{"compound": "rhombohedral ordered InGa0.5Al0.5Se3", "space_group": "R3, rhombohedral", "system": "+1.5% strain applied along the [0001] axis", "method": "DFT-PBEsol", "energy relative to the unstrained cell [meV/atom]": 1.345, "uniaxial stress, positive in tension [GPa]": 1.288}
{"compound": "rhombohedral ordered Mg0.5Zn0.5O", "space_group": "R-3m, rhombohedral", "system": "+1.6% biaxial strain parallel to (0001)", "method": "PBE+D3", "energy relative to the unstrained cell [meV/atom]": 5.077, "mean in-plane stress, positive in tension [GPa]": 5.036}
{"compound": "cubic AlTb3", "space_group": "Pm-3m, cubic", "system": "+2% strain applied along the [111] axis", "method": "SevenNet-0 (machine-learned potential)", "energy relative to the unstrained cell [meV/atom]": 1.107, "uniaxial stress, positive in tension [GPa]": 0.644}
{"compound": "InGa3Al2P6", "space_group": "Cm", "system": "+2.4% biaxial strain in the (100) plane", "method": "GFN1-xTB (tight binding)", "energy relative to the unstrained cell [meV/atom]": 11.23, "mean in-plane stress, positive in tension [GPa]": 3.217}